Simulation summary

crystal & case & theory & remark & result \\
\hline
SiGe (F-43m) with B replacing 3.7% of the Si atoms (8.7×10²⁰ cm⁻³) & ordered alloy, periodic dopants in charge state q = 0, undoped lattice parameters from r2SCAN, w/o SOC & LAK on r²SCAN geometries & the same calculation in HSE06 missed its lab check & theoretical Eg(charged) − Eg(neutral) for the undoped host with as many holes in jellium 0.018 eV; optical mass m_opt with the acceptors replaced by host atoms and jellium at the same hole count 0.343 m₀; unscreened ħω_p (undoped host, same hole concentration in jellium) 1.87 eV \\
V-substituted 2H-MoSe2 (P63/mmc, 2% of Mo replaced, N_V = 3.2×10²⁰ cm⁻³) & layered crystal in bulk form, neutral dopant superlattice, r2SCAN+rVV10 cell parameters of the undoped host, SOC excluded & TASK on r²SCAN+rVV10 geometries & the same calculation in HSE06 missed its lab check & theoretical Eg(charged) − Eg(neutral) for the undoped host with as many holes in jellium 0.003 eV; optical mass m_opt with the acceptors replaced by host atoms and jellium at the same hole count 0.911 m₀; unscreened ħω_p (undoped host, same hole concentration in jellium) 0.699 eV \\
2H-MoSe2 (P63/mmc) with Ta on 12.5% of the Mo sites (2.0×10²¹ cm⁻³) & bulk layered crystal, periodic array of neutral dopants, at the undoped r2SCAN+rVV10 lattice, no spin-orbit coupling & HSE06 on r²SCAN+rVV10 geometries & this method missed its lab check & theoretical Eg(charged) − Eg(neutral) for the undoped host with as many holes in jellium -0.051 eV \\
F-doped InGaZnO4 (R3m, 6.25% of O sites substituted, 3.1×10²¹ cm⁻³) & crystal with Ga and Zn in separate layers, periodic array of neutral dopants, site beside 1 Ga and 3 Zn, at the undoped r2SCAN lattice, site symmetry 3m, no spin-orbit coupling & TASK on r²SCAN geometries & the same calculation in HSE06 missed its lab check; another form is close in energy, and other methods may prefer it & theoretical host band gap change from the same number of free electrons alone (jellium countercharge, no dopant atoms) -0.074 eV; absorption-edge blueshift for the pristine host with as many added electrons and a uniform compensating background 1.866 eV; optical effective mass m*_opt of the dopant-free host with as many extra electrons and a uniform neutralizing background 0.649 m₀; unscreened plasma energy ħω_p of the undoped host at the same electron density in jellium 2.55 eV \\
3C-SiC (space group F-43m) doped with 3.0×10²¹ cm⁻³ In occupying 6.25% of the Si sites & non-SOC calculation, ordered array of neutral impurities, host at its undoped r2SCAN lattice constants & TASK on r²SCAN geometries & the same calculation in HSE06 missed its lab check & theoretical Eg(charged) − Eg(neutral) for the undoped host with as many holes in jellium 0.082 eV; optical mass m_opt with the acceptors replaced by host atoms and jellium at the same hole count 0.704 m₀; unscreened ħω_p (undoped host, same hole concentration in jellium) 2.43 eV \\
3C-SiC (space group F-43m) doped with 1.5×10²¹ cm⁻³ Sb occupying 3.12% of the Si sites & non-SOC calculation, ordered array of neutral impurities, host at its undoped r2SCAN lattice constants & HSE06 on r²SCAN geometries & this method missed its lab check & theoretical host band gap change from the same number of free electrons alone (jellium countercharge, no dopant atoms) -0.052 eV; optical effective mass m*_opt of the dopant-free host with as many extra electrons and a uniform neutralizing background 0.358 m₀; unscreened plasma energy ħω_p of the undoped host at the same electron density in jellium 2.41 eV \\
P63mc 4H-SiC with 2.08% Ga occupancy of the Si sublattice (1.0×10²¹ cm⁻³) & charge-neutral periodic doping, hexagonal site bonded to 4 carbon atoms, cell fixed to the undoped r2SCAN lattice, dopant site symmetry 3m, no spin-orbit interaction & LAK on r²SCAN geometries & the same calculation in HSE06 missed its lab check; another form is close in energy, and other methods may prefer it & theoretical Eg(charged) − Eg(neutral) for the undoped host with as many holes in jellium 0.026 eV; optical mass m_opt with the acceptors replaced by host atoms and jellium at the same hole count 1.07 m₀; unscreened ħω_p (undoped host, same hole concentration in jellium) 1.14 eV \\
Si3Ge (P-4m2) with Al on 2.08% of the Ge sites (2.5×10²⁰ cm⁻³) & ordered alloy, periodic array of neutral dopants, at the undoped r2SCAN lattice, no spin-orbit coupling & TASK on r²SCAN geometries & the same calculation in HSE06 missed its lab check & theoretical Eg(charged) − Eg(neutral) for the undoped host with as many holes in jellium 0.006 eV; optical mass m_opt with the acceptors replaced by host atoms and jellium at the same hole count 0.287 m₀; unscreened ħω_p (undoped host, same hole concentration in jellium) 1.10 eV \\
crystalline silicon (Fd-3m) with 9.2×10²⁰ cm⁻³ of arsenic impurities occupying 1.85% of the lattice sites & non-SOC calculation, ordered array of neutral impurities, host at its undoped r2SCAN lattice constants & r2SCAN & the same calculation in HSE06 missed its lab check & theoretical host band gap change from the same number of free electrons alone (jellium countercharge, no dopant atoms) -0.010 eV; optical effective mass m*_opt of the dopant-free host with as many extra electrons and a uniform neutralizing background 0.363 m₀; unscreened plasma energy ħω_p of the undoped host at the same electron density in jellium 1.87 eV \\
Sn-doped InGaZnO4 (R3m, 11.1% of Ga sites substituted, 1.4×10²¹ cm⁻³) & Ga and Zn ordered into separate layers, periodic impurities in the neutral charge state, lattice vectors from r2SCAN before doping, SOC off & TASK on r²SCAN geometries & the same calculation in HSE06 missed its lab check & theoretical host band gap change from the same number of free electrons alone (jellium countercharge, no dopant atoms) -0.034 eV; absorption-edge blueshift for the pristine host with as many added electrons and a uniform compensating background 1.243 eV; optical effective mass m*_opt of the dopant-free host with as many extra electrons and a uniform neutralizing background 0.473 m₀; unscreened plasma energy ħω_p of the undoped host at the same electron density in jellium 1.99 eV \\
cubic SiC (3C, F-43m) doped with 7.6×10²⁰ cm⁻³ Ga (1.56% of the Si sites) & non-SOC calculation, ordered array of neutral impurities, host at its undoped r2SCAN lattice constants & TASK on r²SCAN geometries & the same calculation in HSE06 missed its lab check & theoretical Eg(charged) − Eg(neutral) for the undoped host with as many holes in jellium 0.021 eV; optical mass m_opt with the acceptors replaced by host atoms and jellium at the same hole count 0.655 m₀; unscreened ħω_p (undoped host, same hole concentration in jellium) 1.26 eV \\
SiGe (F-43m) with B replacing 3.12% of the Ge atoms (7.3×10²⁰ cm⁻³) & ordered alloy, periodic dopants in charge state q = 0, undoped lattice parameters from r2SCAN, w/o SOC & HSE06 on r²SCAN geometries & this method missed its lab check & theoretical Eg(charged) − Eg(neutral) for the undoped host with as many holes in jellium -0.006 eV; optical mass m_opt with the acceptors replaced by host atoms and jellium at the same hole count 0.321 m₀; unscreened ħω_p (undoped host, same hole concentration in jellium) 1.77 eV \\
Sn-doped In2O3 (Ia-3, 4.8×10²⁰ cm⁻³, 1.56% of In sites substituted) & periodically repeated neutral dopants, site with 6 O neighbors and point symmetry -3, r2SCAN lattice constants of the pristine host, no SOC & r2SCAN & the same calculation in HSE06 missed its lab check; another form is close in energy, and other methods may prefer it & theoretical host band gap change from the same number of free electrons alone (jellium countercharge, no dopant atoms) -0.009 eV; absorption-edge blueshift for the pristine host with as many added electrons and a uniform compensating background 0.846 eV; optical effective mass m*_opt of the dopant-free host with as many extra electrons and a uniform neutralizing background 0.329 m₀; unscreened plasma energy ħω_p of the undoped host at the same electron density in jellium 1.41 eV \\
ZnO (P63mc) with B on 2.78% of the Zn sites (1.2×10²¹ cm⁻³) & periodic array of neutral dopants, at the undoped r2SCAN lattice, no spin-orbit coupling & TASK on r²SCAN geometries & the same calculation in HSE06 missed its lab check & theoretical host band gap change from the same number of free electrons alone (jellium countercharge, no dopant atoms) -0.068 eV; absorption-edge blueshift for the pristine host with as many added electrons and a uniform compensating background 1.225 eV; optical effective mass m*_opt of the dopant-free host with as many extra electrons and a uniform neutralizing background 0.458 m₀; unscreened plasma energy ħω_p of the undoped host at the same electron density in jellium 1.88 eV \\
3C-SiC (space group F-43m) doped with 1.5×10²¹ cm⁻³ P occupying 3.12% of the Si sites & non-SOC calculation, ordered array of neutral impurities, host at its undoped r2SCAN lattice constants & r2SCAN & the same calculation in HSE06 missed its lab check & theoretical host band gap change from the same number of free electrons alone (jellium countercharge, no dopant atoms) -0.013 eV; optical effective mass m*_opt of the dopant-free host with as many extra electrons and a uniform neutralizing background 0.371 m₀; unscreened plasma energy ħω_p of the undoped host at the same electron density in jellium 2.37 eV \\
InP (F-43m) with Be on 3.7% of the In sites (7.3×10²⁰ cm⁻³) & periodic array of neutral dopants, at the undoped r2SCAN+rVV10 lattice, no spin-orbit coupling & r2SCAN & the same calculation in HSE06 missed its lab check & theoretical Eg(charged) − Eg(neutral) for the undoped host with as many holes in jellium 0.014 eV; increase in the absorption threshold energy on adding the same number of holes to the undoped host in jellium 0.373 eV; optical mass m_opt with the acceptors replaced by host atoms and jellium at the same hole count 0.520 m₀; unscreened ħω_p (undoped host, same hole concentration in jellium) 1.39 eV \\
cubic SiC (3C, F-43m) doped with 7.6×10²⁰ cm⁻³ Bi (1.56% of the Si sites) & non-SOC calculation, ordered array of neutral impurities, host at its undoped r2SCAN lattice constants & r2SCAN & the same calculation in HSE06 missed its lab check & theoretical host band gap change from the same number of free electrons alone (jellium countercharge, no dopant atoms) -0.006 eV; optical effective mass m*_opt of the dopant-free host with as many extra electrons and a uniform neutralizing background 0.343 m₀; unscreened plasma energy ħω_p of the undoped host at the same electron density in jellium 1.74 eV \\
magnesium-doped P6₃mc GaN with 2.08% substitution on the gallium sublattice (9.2×10²⁰ dopant atoms/cm³) & non-SOC calculation, ordered array of neutral impurities, host at its undoped r2SCAN lattice constants & HSE06 on r²SCAN geometries & this method missed its lab check & theoretical Eg(charged) − Eg(neutral) for the undoped host with as many holes in jellium -0.029 eV; increase in the absorption threshold energy on adding the same number of holes to the undoped host in jellium 0.226 eV; optical mass m_opt with the acceptors replaced by host atoms and jellium at the same hole count 1.30 m₀; unscreened ħω_p (undoped host, same hole concentration in jellium) 0.985 eV \\
cubic In2O3 (Ia-3) doped with 1.9×10²¹ cm⁻³ F (4.17% of the O sites) & non-SOC calculation, ordered array of neutral impurities, host at its undoped r2SCAN lattice constants & LAK on r²SCAN geometries & the same calculation in HSE06 missed its lab check & theoretical host band gap change from the same number of free electrons alone (jellium countercharge, no dopant atoms) -0.014 eV; absorption-edge blueshift for the pristine host with as many added electrons and a uniform compensating background 1.671 eV; optical effective mass m*_opt of the dopant-free host with as many extra electrons and a uniform neutralizing background 0.462 m₀; unscreened plasma energy ħω_p of the undoped host at the same electron density in jellium 2.39 eV \\
InP (F-43m) with Si replacing 3.7% of the In atoms (7.3×10²⁰ cm⁻³) & periodically arranged neutral impurities, cell dimensions from r2SCAN+rVV10 for the undoped crystal, no spin-orbit interaction & TASK on r²SCAN geometries & the same calculation in HSE06 missed its lab check & theoretical host band gap change from the same number of free electrons alone (jellium countercharge, no dopant atoms) -0.026 eV \\
hexagonal MoS2 (2H, P63/mmc) with 6.25% P occupancy of the S site (2.3×10²¹ P atoms/cm³) & layered crystal in bulk form, neutral dopant superlattice, r2SCAN+rVV10 cell parameters of the undoped host, SOC excluded & LAK on r²SCAN+rVV10 geometries & the same calculation in HSE06 missed its lab check & theoretical Eg(charged) − Eg(neutral) for the undoped host with as many holes in jellium 0.011 eV; optical mass m_opt with the acceptors replaced by host atoms and jellium at the same hole count 0.978 m₀; unscreened ħω_p (undoped host, same hole concentration in jellium) 1.80 eV \\
2H-WS2 (P63/mmc) with a substitutional N_S density of 7.7×10²⁰ cm⁻³ (2.08% of the S sublattice) & layered crystal in bulk form, neutral dopant superlattice, r2SCAN+rVV10 cell parameters of the undoped host, SOC excluded & TASK on r²SCAN+rVV10 geometries & the same calculation in HSE06 missed its lab check & theoretical Eg(charged) − Eg(neutral) for the undoped host with as many holes in jellium 0.005 eV; optical mass m_opt with the acceptors replaced by host atoms and jellium at the same hole count 0.761 m₀; unscreened ħω_p (undoped host, same hole concentration in jellium) 1.18 eV \\
3C-SiC (space group F-43m) doped with 1.8×10²¹ cm⁻³ P occupying 3.7% of the C sites & non-SOC calculation, ordered array of neutral impurities, host at its undoped r2SCAN lattice constants & HSE06 on r²SCAN geometries & this method missed its lab check & theoretical host band gap change from the same number of free electrons alone (jellium countercharge, no dopant atoms) -0.076 eV; optical effective mass m*_opt of the dopant-free host with as many extra electrons and a uniform neutralizing background 0.363 m₀; unscreened plasma energy ħω_p of the undoped host at the same electron density in jellium 2.61 eV \\
Hf-doped InGaZnO4 (R3m, 11.1% of Zn sites substituted, 1.4×10²¹ cm⁻³) & Ga and Zn ordered into separate layers, periodic impurities in the neutral charge state, lattice vectors from r2SCAN before doping, SOC off & TASK on r²SCAN geometries & the same calculation in HSE06 missed its lab check & theoretical host band gap change from the same number of free electrons alone (jellium countercharge, no dopant atoms) -0.064 eV; absorption-edge blueshift for the pristine host with as many added electrons and a uniform compensating background 1.755 eV; optical effective mass m*_opt of the dopant-free host with as many extra electrons and a uniform neutralizing background 0.624 m₀; unscreened plasma energy ħω_p of the undoped host at the same electron density in jellium 2.45 eV \\
H-substituted ZnO (P63mc, O-site dopant fraction 6.25%, dopant concentration 2.6×10²¹ cm⁻³) & non-SOC calculation, ordered array of charge-neutral dopants, undoped r2SCAN cell parameters, dopant point group 3m & TASK on r²SCAN geometries & the same calculation in HSE06 missed its lab check; another form is close in energy, and other methods may prefer it & theoretical host band gap change from the same number of free electrons alone (jellium countercharge, no dopant atoms) -0.145 eV; absorption-edge blueshift for the pristine host with as many added electrons and a uniform compensating background 1.833 eV; optical effective mass m*_opt of the dopant-free host with as many extra electrons and a uniform neutralizing background 0.556 m₀; unscreened plasma energy ħω_p of the undoped host at the same electron density in jellium 2.56 eV \\
GaAs (F-43m) with S on 1.56% of the As sites (3.4×10²⁰ cm⁻³) & periodic array of neutral dopants, at the undoped r2SCAN lattice, no spin-orbit coupling & LAK on r²SCAN geometries & the same calculation in HSE06 missed its lab check & theoretical host band gap change from the same number of free electrons alone (jellium countercharge, no dopant atoms) -0.004 eV \\
heavily gallium-doped 4H-SiC (P6_3mc) with 0.781% silicon-site substitution (3.8×10²⁰ cm⁻³) & charge-neutral periodic doping, hexagonal site bonded to 4 carbon atoms, cell fixed to the undoped r2SCAN lattice, dopant site symmetry 3m, no spin-orbit interaction & TASK on r²SCAN geometries & the same calculation in HSE06 missed its lab check; another form is close in energy, and other methods may prefer it & theoretical Eg(charged) − Eg(neutral) for the undoped host with as many holes in jellium 0.010 eV; optical mass m_opt with the acceptors replaced by host atoms and jellium at the same hole count 1.14 m₀; unscreened ħω_p (undoped host, same hole concentration in jellium) 0.677 eV \\
tantalum-doped β-Ga2O3 (C2/m) at a doping level of 9.5×10²⁰ cm⁻³ (2.5% of the gallium sites) & charge-neutral periodic doping, site bonded to 6 oxygen atoms, cell fixed to the undoped r2SCAN lattice, no spin-orbit interaction & LAK on r²SCAN geometries & the same calculation in HSE06 missed its lab check & theoretical host band gap change from the same number of free electrons alone (jellium countercharge, no dopant atoms) -0.005 eV; absorption-edge blueshift for the pristine host with as many added electrons and a uniform compensating background 1.024 eV; optical effective mass m*_opt of the dopant-free host with as many extra electrons and a uniform neutralizing background 0.427 m₀; unscreened plasma energy ħω_p of the undoped host at the same electron density in jellium 1.75 eV \\
InP (F-43m) with Cd replacing 1.56% of the In atoms (3.1×10²⁰ cm⁻³) & periodically arranged neutral impurities, cell dimensions from r2SCAN+rVV10 for the undoped crystal, no spin-orbit interaction & LAK on r²SCAN geometries & the same calculation in HSE06 missed its lab check & theoretical Eg(charged) − Eg(neutral) for the undoped host with as many holes in jellium 0.005 eV; increase in the absorption threshold energy on adding the same number of holes to the undoped host in jellium 0.213 eV; optical mass m_opt with the acceptors replaced by host atoms and jellium at the same hole count 0.539 m₀; unscreened ħω_p (undoped host, same hole concentration in jellium) 0.886 eV \\
hexagonal MoS2 (2H, P63/mmc) with 12.5% Nb occupancy of the Mo site (2.3×10²¹ Nb atoms/cm³) & layered crystal in bulk form, neutral dopant superlattice, r2SCAN+rVV10 cell parameters of the undoped host, SOC excluded & HSE06 on r²SCAN+rVV10 geometries & this method missed its lab check & theoretical Eg(charged) − Eg(neutral) for the undoped host with as many holes in jellium -0.072 eV; optical mass m_opt with the acceptors replaced by host atoms and jellium at the same hole count 0.862 m₀; unscreened ħω_p (undoped host, same hole concentration in jellium) 1.92 eV \\
GaAs (F-43m) with Ge replacing 3.7% of the As atoms (8.1×10²⁰ cm⁻³) & non-SOC calculation, ordered array of neutral impurities, host at its undoped r2SCAN lattice constants & HSE06 on r²SCAN geometries & this method missed its lab check & theoretical Eg(charged) − Eg(neutral) for the undoped host with as many holes in jellium -0.024 eV; increase in the absorption threshold energy on adding the same number of holes to the undoped host in jellium 0.465 eV; optical mass m_opt with the acceptors replaced by host atoms and jellium at the same hole count 0.404 m₀; unscreened ħω_p (undoped host, same hole concentration in jellium) 1.67 eV \\
SiGe (F-43m) with B on 0.926% of the Si sites (2.2×10²⁰ cm⁻³) & ordered alloy, periodic array of neutral dopants, at the undoped r2SCAN lattice, no spin-orbit coupling & TASK on r²SCAN geometries & the same calculation in HSE06 missed its lab check & theoretical Eg(charged) − Eg(neutral) for the undoped host with as many holes in jellium 0.005 eV; optical mass m_opt with the acceptors replaced by host atoms and jellium at the same hole count 0.264 m₀; unscreened ħω_p (undoped host, same hole concentration in jellium) 1.06 eV \\